Task: estimate the MACE-MPA-0+D3(BJ) (machine-learned potential) result for monoclinic HfZrO4 (hafnium zirconium oxide) (space group Pc).
Answer: energy of mixing from ZrO2 and HfO2 in the Pca21 structure 2.354 meV/atom